DFT results

Calculations on MgHgPbSiP$_{4}$ (I-4, no. 82) with HSE06 yield a mean atomic volume of 24 Å³ per atom. With PET-OMAD-S (machine-learned potential), we obtain for CdZn$_{2}$S$_{3}$ (P31m, no. 157) a mean atomic volume of 21 Å³ per atom. With GGA-PBEsol, we obtain for Zr$_{3}$Pd$_{4}$SbPAs$_{2}$ (Fmm2, no. 42) a mean atomic volume of 20 Å³ per atom. With HSE06, we obtain for Sc$_{5}$CuSe$_{8}$ (F-43m, no. 216) a mean atomic volume of 24 Å³ per atom.